First-principles data

MgZnSi2N4 (Pc) was studied in B3LYP (remark: doubtful: it includes the strain energy of another functional's geometry), where its enthalpy of mixing ΔH$_{mix}$ from the Pna21 end members ZnSiN$_2$ and MgSiN$_2$ equals -5.536 meV/atom.